Calculated properties

MoAlSb, (100)-oriented slab, ca. 9 Å thick, outermost aluminum exchanged for thallium by PBEsol -> mean distance to the closest neighbouring atom 2.738 Å, separation of the outermost nuclei along the surface normal 8.476 Å, first-neighbor distance from a substitutional site to the film's host atoms 3.000 Å
scheelite-type sodium perrhenate, (001)-oriented surface, t_film = 8.7 Å by r2SCAN -> mean distance to the closest neighbouring atom 1.863 Å, separation of the film's two opposite outermost atomic planes 7.834 Å, shortest interatomic distance d_min 1.731 Å
Ti2MoAu in Fm-3m, (110) surface, 11.1 Å film by r2SCAN -> mean distance to the closest neighbouring atom 2.689 Å, separation of the film's two opposite outermost atomic planes 8.929 Å, shortest interatomic distance d_min 2.595 Å
RbSr2BiO5 in No. 71, (100)-oriented surface, t_film = 8.5 Å by HSE06 -> mean distance to the closest neighbouring atom 2.251 Å, separation of the film's two opposite outermost atomic planes 6.661 Å, shortest interatomic distance d_min 2.056 Å
Pd2AuBi, (110)-oriented slab, ca. 9 Å thick, outermost gold exchanged for copper by PBEsol -> mean distance to the closest neighbouring atom 2.685 Å, separation of the outermost nuclei along the surface normal 7.439 Å, first-neighbor distance from a substitutional site to the film's host atoms 2.578 Å
UPtGe in No. 44, (100)-oriented surface, t_film = 6.5 Å by PBEsol -> mean distance to the closest neighbouring atom 2.644 Å, separation of the film's two opposite outermost atomic planes 4.810 Å, shortest interatomic distance d_min 2.474 Å
IrNi2 in No. 139, (001)-oriented surface, t_film = 20.6 Å by r2SCAN -> mean distance to the closest neighbouring atom 2.490 Å, separation of the film's two opposite outermost atomic planes 18.71 Å, shortest interatomic distance d_min 2.466 Å
RaMnSbF in No. 129, (100)-oriented surface, t_film = 6.7 Å by PBEsol (remark: not the ground state) -> mean distance to the closest neighbouring atom 2.588 Å, separation of the film's two opposite outermost atomic planes 4.561 Å, shortest interatomic distance d_min 2.557 Å
Co3Al in No. 225, (110)-oriented surface, t_film = 4.0 Å by PBEsol -> mean distance to the closest neighbouring atom 2.324 Å, separation of the film's two opposite outermost atomic planes 2.447 Å, shortest interatomic distance d_min 2.278 Å
Zr4CuSe4S4 in F-43m, (001) surface, 15.6 Å film by r2SCAN -> mean distance to the closest neighbouring atom 2.501 Å, separation of the film's two opposite outermost atomic planes 13.35 Å, shortest interatomic distance d_min 2.324 Å
NaLi4NBr2 in No. 166, (11-20)-oriented surface, t_film = 7.6 Å by HSE06 -> mean distance to the closest neighbouring atom 2.213 Å, separation of the film's two opposite outermost atomic planes 6.356 Å, shortest interatomic distance d_min 1.848 Å
CsNaHgF6 in No. 149, (11-20)-oriented surface, t_film = 8.9 Å by PBEsol -> mean distance to the closest neighbouring atom 2.118 Å, separation of the film's two opposite outermost atomic planes 8.116 Å, shortest interatomic distance d_min 1.947 Å
SrGaAlSe4 in No. 125, (100)-oriented surface, t_film = 15.3 Å by HSE06 -> mean distance to the closest neighbouring atom 2.517 Å, separation of the film's two opposite outermost atomic planes 14.40 Å, shortest interatomic distance d_min 2.384 Å
MgCe2Ni2 in No. 127, (100)-oriented surface, t_film = 11.2 Å by PBEsol -> mean distance to the closest neighbouring atom 2.678 Å, separation of the film's two opposite outermost atomic planes 9.838 Å, shortest interatomic distance d_min 2.567 Å
HgZn3S4 in No. 156, (11-20)-oriented surface, t_film = 3.9 Å by HSE06 -> mean distance to the closest neighbouring atom 2.281 Å, separation of the film's two opposite outermost atomic planes 2.671 Å, shortest interatomic distance d_min 2.254 Å
V5Ru6Zn in No. 65, (010)-oriented surface, t_film = 6.3 Å by r2SCAN -> mean distance to the closest neighbouring atom 2.523 Å, separation of the film's two opposite outermost atomic planes 4.343 Å, shortest interatomic distance d_min 2.497 Å
Hf2TaGe6 in C222, (001) surface, 20.7 Å film by r2SCAN -> mean distance to the closest neighbouring atom 2.702 Å, separation of the film's two opposite outermost atomic planes 18.52 Å, shortest interatomic distance d_min 2.679 Å
Ti2CrCo in No. 225, (110)-oriented surface, t_film = 4.2 Å by PBEsol -> mean distance to the closest neighbouring atom 2.403 Å, separation of the film's two opposite outermost atomic planes 2.203 Å, shortest interatomic distance d_min 2.362 Å
AgFeO2 (silver ferrite), (001)-oriented slab, thickness t ≈ 10 Å (ordered-cell indices), Na substitution at the outermost Ag sites by PBEsol -> mean distance to the closest neighbouring atom 1.945 Å, separation of the outermost nuclei along the surface normal 8.081 Å, first-neighbor distance from a substitutional site to the film's host atoms 2.240 Å
ZrTaRu, (110) film, about 11 Å thick, with Rh for the outermost Ru by PBEsol -> mean distance to the closest neighbouring atom 2.654 Å, separation of the outermost nuclei along the surface normal 9.328 Å, first-neighbor distance from a substitutional site to the film's host atoms 2.616 Å
SrPd2Al in P63/mmc, (10-10) surface, 3.8 Å film by r2SCAN -> mean distance to the closest neighbouring atom 2.623 Å, separation of the film's two opposite outermost atomic planes 3.522 Å, shortest interatomic distance d_min 2.561 Å
Ca3Sn in No. 194, (0001)-oriented surface, t_film = 5.6 Å by r2SCAN -> mean distance to the closest neighbouring atom 3.278 Å, separation of the film's two opposite outermost atomic planes 2.901 Å, shortest interatomic distance d_min 3.278 Å
BaPt3 in R-3m, (10-10) surface, 6.6 Å film by r2SCAN -> mean distance to the closest neighbouring atom 2.671 Å, separation of the film's two opposite outermost atomic planes 5.194 Å, shortest interatomic distance d_min 2.541 Å
Na4InBr5, (100) film, about 14 Å thick ({310} on the underlying cubic axes), with Ag for the outermost Na by PBEsol -> mean distance to the closest neighbouring atom 2.861 Å, separation of the outermost nuclei along the surface normal 12.85 Å, first-neighbor distance from a substitutional site to the film's host atoms 2.593 Å
Nb5Al3 in No. 140, (101)-oriented surface, t_film = 6.8 Å by r2SCAN -> mean distance to the closest neighbouring atom 2.722 Å, separation of the film's two opposite outermost atomic planes 4.916 Å, shortest interatomic distance d_min 2.657 Å
Sc2Ni6Si in No. 12, (110)-oriented surface, t_film = 8.6 Å by r2SCAN -> mean distance to the closest neighbouring atom 2.337 Å, separation of the film's two opposite outermost atomic planes 7.385 Å, shortest interatomic distance d_min 2.199 Å
Au8InSn2 in C2/m, (001) surface, 19.3 Å film by PBEsol -> mean distance to the closest neighbouring atom 2.769 Å, shortest interatomic distance d_min 2.667 Å
Mo3S2Se4 in No. 8, free-standing 2D crystal, 2-layer slab by r2SCAN+D3(BJ) -> mean distance to the closest neighbouring atom 2.456 Å, separation of the outermost nuclei along the surface normal 9.784 Å, average interlayer spacing 6.404 Å
Zn2InAl2, (100)-oriented slab, thickness t ≈ 10 Å (ordered-cell indices), Tl substitution at the outermost In sites by PBEsol -> mean distance to the closest neighbouring atom 2.618 Å, separation of the outermost nuclei along the surface normal 8.175 Å, first-neighbor distance from a substitutional site to the film's host atoms 3.171 Å
Zr2Ti2CN3 in No. 160, (11-20)-oriented surface, t_film = 7.8 Å by PBEsol -> mean distance to the closest neighbouring atom 2.074 Å, separation of the film's two opposite outermost atomic planes 6.299 Å, shortest interatomic distance d_min 1.957 Å
Hg3ZnSe2Te2 in R3m, (11-20) surface, 11.0 Å film by r2SCAN -> mean distance to the closest neighbouring atom 2.614 Å, separation of the film's two opposite outermost atomic planes 9.681 Å, shortest interatomic distance d_min 2.425 Å
Y2TeSe in No. 194, (11-20)-oriented surface, t_film = 6.1 Å by PBEsol -> mean distance to the closest neighbouring atom 2.787 Å, separation of the film's two opposite outermost atomic planes 4.481 Å, shortest interatomic distance d_min 2.680 Å